Formula	Case	Functional	Remark	Result
Cl on O's site in amorphous InGaZnO4	at an O site originally bonded to Ga at 1.92 Å, Zn at 1.94 Å, Zn at 1.99 Å, Zn at 2.06 Å	r²SCAN	a learned potential made the glass; not checked against measurements; one site in one model	energy of reaction of ½Cl<sub>2</sub> with the oxygen vacancy of charge 0 to give a filled site of charge +1 (Fermi level at the bottom of the conduction band, negative if energetically favourable) -2.75 eV; energy of reaction of ½Cl<sub>2</sub> with the oxygen vacancy of charge +2 to give a filled site of charge +1 (Fermi level at the bottom of the conduction band, negative if energetically favourable) -2.88 eV
single N-for-O substitution in an amorphous oxide with cation composition In:Ga:Zn = 3:1:1	O site with d(O–Ga) = 1.87 Å and d(O–In) = 2.18, 2.25, 2.30 Å in the defect-free cell	HSE	a learned potential made the glass; not checked against measurements, and a related check on crystals missed; one site in one model	energy of reaction of ½N<sub>2</sub> with the oxygen vacancy of charge 0 to give a filled site of charge -1 (Fermi level at the bottom of the conduction band, negative if energetically favourable) 0.28 eV; energy of reaction of ½N<sub>2</sub> with the oxygen vacancy of charge +2 to give a filled site of charge -1 (Fermi level at the bottom of the conduction band, negative if energetically favourable) 0.11 eV
one N atom replacing one O atom in amorphous In-Zn oxide (In:Zn atomic ratio 2:1)	In–O bond distances of 2.04, 2.05 and 2.11 Å at this oxygen site before the defect is introduced	HISS	a learned potential made the glass; not checked against measurements, and a related check on crystals missed; one site in one model	energy of reaction of ½N<sub>2</sub> with the oxygen vacancy of charge 0 to give a filled site of charge -1 (Fermi level at the bottom of the conduction band, negative if energetically favourable) 0.67 eV; energy of reaction of ½N<sub>2</sub> with the oxygen vacancy of charge +2 to give a filled site of charge -1 (Fermi level at the bottom of the conduction band, negative if energetically favourable) 0.30 eV
single N-for-O substitution in amorphous-phase In<sub>2</sub>O<sub>3</sub>	In–O bond distances of 2.02, 2.10 and 2.16 Å at this oxygen site before the defect is introduced	HSE06 (relaxed in HSE06)	a learned potential made the glass; not checked against measurements, and a related check on crystals missed; one site in one model	energy of reaction of ½N<sub>2</sub> with the oxygen vacancy of charge +2 to give a filled site of charge -1 (Fermi level at the bottom of the conduction band, negative if energetically favourable) 2.63 eV
Cl on O's site in amorphous In-Zn oxide (In:Zn = 1:5)	at an O site originally bonded to Zn at 2.00 Å, Zn at 2.11 Å, In at 2.15 Å, In at 2.21 Å	HSE06 (relaxed in HSE06)	a learned potential made the glass; not checked against measurements; one site in one model	energy of reaction of ½Cl<sub>2</sub> with the oxygen vacancy of charge 0 to give a filled site of charge +1 (Fermi level at the bottom of the conduction band, negative if energetically favourable) -1.97 eV; energy of reaction of ½Cl<sub>2</sub> with the oxygen vacancy of charge +2 to give a filled site of charge +1 (Fermi level at the bottom of the conduction band, negative if energetically favourable) -1.61 eV
one F atom replacing one O atom in amorphous In-Zn oxide (In:Zn atomic ratio 1:2)	at an O site originally bonded to Zn at 1.95 Å, In at 2.15 Å, In at 2.23 Å, Zn at 2.46 Å, In at 2.48 Å	HISS	a learned potential made the glass; not checked against measurements; one site in one model	energy of reaction of ½F<sub>2</sub> with the oxygen vacancy of charge 0 to give a filled site of charge +1 (Fermi level at the bottom of the conduction band, negative if energetically favourable) -5.14 eV; energy of reaction of ½F<sub>2</sub> with the oxygen vacancy of charge +2 to give a filled site of charge +1 (Fermi level at the bottom of the conduction band, negative if energetically favourable) -3.87 eV
F on O's site in amorphous In-Ga-Zn oxide (In:Ga:Zn = 3:2:1)	at an O site originally bonded to Ga at 1.88 Å, Zn at 2.15 Å, In at 2.17 Å, Ga at 2.25 Å	r²SCAN	a learned potential made the glass; not checked against measurements; one site in one model	energy of reaction of ½F<sub>2</sub> with the oxygen vacancy of charge 0 to give a filled site of charge +1 (Fermi level at the bottom of the conduction band, negative if energetically favourable) -4.29 eV; energy of reaction of ½F<sub>2</sub> with the oxygen vacancy of charge +2 to give a filled site of charge +1 (Fermi level at the bottom of the conduction band, negative if energetically favourable) -4.46 eV
F on O's site in amorphous In-Ga-Zn oxide (In:Ga:Zn = 5:1:3)	at an O site originally bonded to Zn at 2.06 Å, In at 2.09 Å, In at 2.12 Å, In at 2.46 Å	HSE06 (relaxed in HSE06)	a learned potential made the glass; not checked against measurements; one site in one model	energy of reaction of ½F<sub>2</sub> with the oxygen vacancy of charge 0 to give a filled site of charge +1 (Fermi level at the bottom of the conduction band, negative if energetically favourable) -4.48 eV
single Cl-for-O substitution in an amorphous oxide with cation composition In:Ga:Zn = 4:2:3	In–O bond distances of 2.05, 2.10 and 2.11 Å at this oxygen site before the defect is introduced	HSE	a learned potential made the glass; not checked against measurements; one site in one model	energy of reaction of ½Cl<sub>2</sub> with the oxygen vacancy of charge 0 to give a filled site of charge +1 (Fermi level at the bottom of the conduction band, negative if energetically favourable) -1.33 eV; energy of reaction of ½Cl<sub>2</sub> with the oxygen vacancy of charge +2 to give a filled site of charge +1 (Fermi level at the bottom of the conduction band, negative if energetically favourable) -1.77 eV
one F atom replacing one O atom in amorphous Ga-Zn oxide (Ga:Zn atomic ratio 1:5)	O site with d(O–Ga) = 1.87 Å and d(O–Zn) = 2.02, 2.03, 2.12 Å in the defect-free cell	DD-PBE0	a learned potential made the glass; not checked against measurements; one site in one model	energy of reaction of ½F<sub>2</sub> with the oxygen vacancy of charge 0 to give a filled site of charge +1 (Fermi level at the bottom of the conduction band, negative if energetically favourable) -4.06 eV; energy of reaction of ½F<sub>2</sub> with the oxygen vacancy of charge +2 to give a filled site of charge +1 (Fermi level at the bottom of the conduction band, negative if energetically favourable) -4.99 eV
single F-for-O substitution in an amorphous oxide with cation composition In:Ga:Zn = 1:3:6	at an O site with original Zn–O bond lengths of 1.97, 1.97, 1.98 and 2.07 Å	r²SCAN	a learned potential made the glass; not checked against measurements; one site in one model	energy of reaction of ½F<sub>2</sub> with the oxygen vacancy of charge 0 to give a filled site of charge +1 (Fermi level at the bottom of the conduction band, negative if energetically favourable) -4.63 eV; energy of reaction of ½F<sub>2</sub> with the oxygen vacancy of charge +2 to give a filled site of charge +1 (Fermi level at the bottom of the conduction band, negative if energetically favourable) -4.65 eV
N on O's site in amorphous In-Ga-Zn oxide (In:Ga:Zn = 4:1:1)	at an O site originally bonded to Ga at 2.00 Å, Zn at 2.07 Å, In at 2.27 Å, In at 2.30 Å	HSE	a learned potential made the glass; not checked against measurements, and a related check on crystals missed; one site in one model	energy of reaction of ½N<sub>2</sub> with the oxygen vacancy of charge +2 to give a filled site of charge -1 (Fermi level at the bottom of the conduction band, negative if energetically favourable) 2.39 eV
one F atom replacing one O atom in amorphous Ga-Zn oxide (Ga:Zn atomic ratio 1:2)	O site with d(O–Ga) = 1.92 Å and d(O–Zn) = 1.96, 1.99, 2.09 Å in the defect-free cell	DD-PBE0	a learned potential made the glass; not checked against measurements; one site in one model; includes a lasting rearrangement of the glass	energy of reaction of ½F<sub>2</sub> with the oxygen vacancy of charge 0 to give a filled site of charge +1 (Fermi level at the bottom of the conduction band, negative if energetically favourable) -3.25 eV; energy of reaction of ½F<sub>2</sub> with the oxygen vacancy of charge +2 to give a filled site of charge +1 (Fermi level at the bottom of the conduction band, negative if energetically favourable) -5.00 eV
single N-for-O substitution in an amorphous oxide with cation composition In:Ga:Zn = 1:1:2	on the oxygen site formerly bound to zinc at 1.98 and 2.13 Å and to indium at 2.11 and 2.21 Å	HISS	a learned potential made the glass; not checked against measurements, and a related check on crystals missed; one site in one model	energy of reaction of ½N<sub>2</sub> with the oxygen vacancy of charge 0 to give a filled site of charge -1 (Fermi level at the bottom of the conduction band, negative if energetically favourable) -0.41 eV; energy of reaction of ½N<sub>2</sub> with the oxygen vacancy of charge +2 to give a filled site of charge -1 (Fermi level at the bottom of the conduction band, negative if energetically favourable) -1.76 eV
one N atom replacing one O atom in amorphous In-Ga oxide (In:Ga atomic ratio 2:1)	in place of an O atom that had two Ga neighbors at 1.86 and 1.94 Å and one In neighbor at 2.26 Å	DD-PBE0	a learned potential made the glass; not checked against measurements, and a related check on crystals missed; one site in one model	energy of reaction of ½N<sub>2</sub> with the oxygen vacancy of charge 0 to give a filled site of charge -1 (Fermi level at the bottom of the conduction band, negative if energetically favourable) -0.77 eV; energy of reaction of ½N<sub>2</sub> with the oxygen vacancy of charge +2 to give a filled site of charge -1 (Fermi level at the bottom of the conduction band, negative if energetically favourable) 0.21 eV
single F-for-O substitution in an amorphous oxide with cation composition In:Ga:Zn = 3:1:2	In–O bond distances of 2.09, 2.10 and 2.15 Å at this oxygen site before the defect is introduced	r²SCAN	a learned potential made the glass; not checked against measurements; one site in one model	energy of reaction of ½F<sub>2</sub> with the oxygen vacancy of charge 0 to give a filled site of charge +1 (Fermi level at the bottom of the conduction band, negative if energetically favourable) -4.84 eV; energy of reaction of ½F<sub>2</sub> with the oxygen vacancy of charge +2 to give a filled site of charge +1 (Fermi level at the bottom of the conduction band, negative if energetically favourable) -3.88 eV
one N atom replacing one O atom in amorphous Ga-Zn oxide (Ga:Zn atomic ratio 1:1)	in place of an O atom that had two Ga neighbors at 1.80 and 1.83 Å and one Zn neighbor at 1.95 Å	HSE06 (relaxed in HSE06)	a learned potential made the glass; not checked against measurements, and a related check on crystals missed; one site in one model	energy of reaction of ½N<sub>2</sub> with the oxygen vacancy of charge 0 to give a filled site of charge -1 (Fermi level at the bottom of the conduction band, negative if energetically favourable) 0.30 eV; energy of reaction of ½N<sub>2</sub> with the oxygen vacancy of charge +2 to give a filled site of charge -1 (Fermi level at the bottom of the conduction band, negative if energetically favourable) -1.13 eV
single N-for-O substitution in an amorphous oxide with cation composition In:Ga:Zn = 2:1:1	parent site O, CN = 3: Ga (1.84 Å), Zn (1.86 Å), In (2.14 Å)	HSE06 (relaxed in HSE06)	a learned potential made the glass; not checked against measurements, and a related check on crystals missed; one site in one model	energy of reaction of ½N<sub>2</sub> with the oxygen vacancy of charge 0 to give a filled site of charge -1 (Fermi level at the bottom of the conduction band, negative if energetically favourable) 0.26 eV; energy of reaction of ½N<sub>2</sub> with the oxygen vacancy of charge +2 to give a filled site of charge -1 (Fermi level at the bottom of the conduction band, negative if energetically favourable) 0.64 eV
one N atom replacing one O atom in amorphous In-Ga oxide (In:Ga atomic ratio 1:1)	Ga–O bond distances of 1.85, 1.88 and 2.04 Å at this oxygen site before the defect is introduced	r²SCAN	a learned potential made the glass; not checked against measurements, and a related check on crystals missed; one site in one model	energy of reaction of ½N<sub>2</sub> with the oxygen vacancy of charge 0 to give a filled site of charge -1 (Fermi level at the bottom of the conduction band, negative if energetically favourable) -0.23 eV; energy of reaction of ½N<sub>2</sub> with the oxygen vacancy of charge +2 to give a filled site of charge -1 (Fermi level at the bottom of the conduction band, negative if energetically favourable) 0.44 eV